DD-RSH-CAM gives a Zn substitutional on Al (ZnAl) in delta-lithium aluminate (on 1 of 10 sublattice sites) a theoretical widest gap in the density of states around EF of 6.834 eV, a total spin magnetic moment of the cell of 1 μ_B and a largest local magnetic moment (spin contribution) of 0.299 μ_B.
r2SCAN+SOC gives NbIr2Cu [I4/mmm] (remark: doubtful: it includes the strain energy of another functional's geometry) a formation enthalpy of -0.4 eV atom⁻¹.